First-principles data

Zr2ZnN (space group Cmcm); r2SCAN; surface energy γ of the lowest-energy face in its most stable termination at the nitrogen-rich limit 1.66 J/m^2; electron work function for the energetically most favorable surface orientation and termination in the nitrogen-rich limit 4.67 eV
Li2GeO3 (space group Cmc21); HSE06+D3; enthalpy of formation -2.11 eV/atom
monoclinic Rb₄BiSc(IO₃)₁₀ (space group C2); r2SCAN; volume 17.0 Å^3/atom
triclinic Cu₁₆In₈Al₇AsSe₁₆S₁₆ (space group P1); r2SCANh; computed band-gap energy 1.48 eV
monoclinic Zn₁₆Si₁₆Sb₃₁P(101) slab (space group C2); r2SCAN (remark: may be polar); surface energy σ 0.65 J/m^2
monoclinic W₂O₃(PO₄)₂ (space group P2₁/m); HSE06; computed band-gap energy 3.83 eV
monoclinic YAl₇N₈ (space group Cm); r2SCAN; magnetization M 0.00 μB per atom
ternary skutterudite Ge₃Ir₂S₃; r2SCAN; volumetric mass density 8.01 g/cm^3; decomposition energy (negative if stable) -104 meV/atom; cohesive energy E_c 4.93 eV/atom [experiment: IrGe1.5S1.5 (alloy, skutterudite-type, ordered anions, R-3): density = 8.12 g/cm³ (298 K, X-ray density)]
orthorhombic PuIrGe₂ (space group Immm); r2SCAN; bulk elastic modulus 124 GPa
hexagonal BaZnGe(0001) slab (space group P6₃/mmc); r2SCAN (remark: on (0001), next to Ba and Ge); r2SCAN activation energy for dissociation of adsorbed H₂ 0.02 eV; r²SCAN transition state energy for dissociative chemisorption of H₂ -0.07 eV; E_FS(H₂ dissociation, adjacent fragments, r²SCAN) -0.45 eV
orthorhombic BaAg₂Te₂(210) slab (space group Pnma); r2SCAN; E_vac − E_VBM 4.74 eV
orthorhombic TcIr₂ (space group Cmcm); r2SCAN; enthalpy of formation -0.25 eV/atom
tetragonal NbNi₁₂Ga₃(114) slab (space group P4/mmm); r2SCAN; ΔE_H* (r2SCAN) -0.92 eV; ΔE_Cl* (r2SCAN) -2.14 eV; E_ads(H) − E_ads(Cl) (r2SCAN) 1.22 eV
orthorhombic CsDyCdSe₃ (space group Cmcm); HSE06 (remark: 4f levels left out); computed smallest direct gap 3.12 eV; computed fundamental gap including spin–orbit effects 2.99 eV [experiment: band gap = 2.57 eV (single crystal, (010) face)]
CaFe2O4-type BaLa₂O₄; G0W0 with spin-orbit coupling; computed band-gap energy 4.99 eV
tetragonal Ag₄Ga (space group I4/m); r2SCAN+rVV10; enthalpy of formation 0.00 eV/atom